[G0W0@r2SCAN + r2SCAN relaxation energies] InAlP2 (No. 115), C_Al defect (remark: not converged with the cell's size; not checked against measurements): E(+1/0) - E_VBM = 1.42 eV, acceptor ionization energy (0/-1) = 1.62 eV
[r2SCAN] zinc-blende SiGe (No. 216), V_Si–P_Si pair, an ordered alloy, net spin 1 μB at charge -2 and 0 μB at charge -3 (remark: the same atoms are lower as another defect; one charge would lose its carrier to a band; this method missed its lab check): E(-2/-3) - E_VBM = 0.87 eV, E_CBM - E(-2/-3) = -0.10 eV
[HISS] diamond cubic silicon (No. 227), Ga_Si–Al_Si pair, net spin 1 μB at charge -1 and 0 μB at charge -2 (remark: the pair isn't bound at some charges; this method missed its lab check): E(-1/-2) - E_VBM = 1.18 eV, E_CBM - E(-1/-2) = 0.24 eV
[HSE06] F-for-S substitution in suspended single-layer GeS with puckered (phosphorene-like) structure (remark: the same atoms are lower as another defect; such values missed their lab check): acceptor ionization energy (0/-1) = 1.58 eV, E_CBM - E(0/-1) = 0.87 eV, defect level ε(0/-1) with respect to the vacuum level = -4.01 eV
[G0W0@r2SCAN + r2SCAN relaxation energies] silicon carbodiimide nitride (No. 41), Ta_i defect (remark: a lower state may be missing; spin-orbit coupling matters here, and is left out; less sure for a partly filled d or f shell; a charge may not be stable; an unsure finite-size correction; the carriers may be the host's own; the host's gap may be too narrow; not converged with the cell's size; not checked against measurements): E(+4/+3) - E_VBM = 0.46 eV
[r2SCAN with HSE06 band edges] HfZrO4 (P21), Cd on Zr's site, an ordered alloy (remark: may be too deep; a charge may not be stable; the host's gap may be too narrow; the carriers probably lie mostly on the host's atoms): acceptor ionization energy (0/-1) = 1.03 eV, E_CBM - E(0/-1) = 4.68 eV, E(-1/-2) - E_VBM = 1.11 eV, E_CBM - E(-1/-2) = 4.59 eV
[HSE06] sapphire (aluminium oxide), Zn_Al–Ge_Al pair, in its lowest form at each charge (remark: its two charges lie on unlike sites or axes; not checked against measurements): E(+1/0) - E_VBM = 0.45 eV, pressure dependence of the (+1/0) level above EV, d(ET − EV)/dP = 2 meV/GPa, pressure coefficient of EC − ε(+1/0) = 49 meV/GPa
[r2SCAN+rVV10 with HSE06 band edges] 2H-molybdenum diselenide, Mn_Mo defect (remark: less sure for a partly filled d or f shell; this method missed its lab check): acceptor ionization energy (0/-1) = 0.85 eV, E_CBM - E(0/-1) = 0.55 eV
[DD-r2SCAN] zinc-blende gallium(III) arsenide (No. 216), V_As–B_Ga pair, net spin 0 μB at charge +1 and 1 μB at charge 0, in a metastable form at charge 0: E(+1/0) - E_VBM = 0.95 eV, donor ionization energy (+1/0) = 0.40 eV
[DD-r2SCAN] 4H-silicon carbide, V_Si–Ge_Si pair, on the hexagonal site of Si and the hexagonal site of Si, net spin 2 μB at charge 0 and 3 μB at charge -1, in a metastable form at charge 0 (remark: the same atoms are lower as another defect; may be a broken-symmetry spin state; the pair isn't bound at some charges): acceptor ionization energy (0/-1) = 1.47 eV, E_CBM - E(0/-1) = 2.04 eV
[HISS] boron nitride (No. 216), Mg_B defect, net spin 1 μB at charge 0 and 0 μB at charge -1 (remark: this method missed its lab check): acceptor ionization energy (0/-1) = 0.84 eV, E_CBM - E(0/-1) = 5.82 eV
[G0W0@r2SCAN + r2SCAN+rVV10 relaxation energies] MgZnSe2 (No. 115), Sb_Se defect, an ordered alloy (remark: a charge may not be stable; an unsure finite-size correction; the host's gap may be too narrow; not converged with the cell's size; not checked against measurements): E(+3/+2) - E_VBM = 0.61 eV
[r2SCAN+rVV10] single gold atom adsorbed on a suspended WSi2N4 monolayer (remark: such values missed their lab check): E(+1/0) - E_VBM = -0.36 eV, donor ionization energy (+1/0) = 2.60 eV, defect level ε(+1/0) with respect to the vacuum level = -5.57 eV, acceptor ionization energy (0/-1) = 0.90 eV, E_CBM - E(0/-1) = 1.35 eV, defect level ε(0/-1) with respect to the vacuum level = -4.32 eV
[G0W0@r2SCAN + r2SCAN relaxation energies] Ga3AlP4 (No. 215), La_Ga defect, an ordered alloy (remark: not converged with the cell's size; less sure for a partly filled d or f shell; a charge may not be stable; not checked against measurements): E(+1/0) - E_VBM = -0.05 eV
[r2SCAN with HSE06 band edges] hafnium orthosilicate (No. 141), C_O defect (remark: the host's gap may be too narrow): E(+1/0) - E_VBM = 2.67 eV, donor ionization energy (+1/0) = 4.57 eV
[HSE06] beta-gallia, V_O–C_O pair, on the O site with 3 Ga neighbours at a mean 1.91 Å and the O site with 4 Ga neighbours at a mean 2.01 Å, net spin 1 μB at charge +1 and 0 μB at charge 0, in a metastable form at charge +1 (remark: one charge is never the lowest (negative U)): E(+1/0) - E_VBM = 2.36 eV, donor ionization energy (+1/0) = 1.85 eV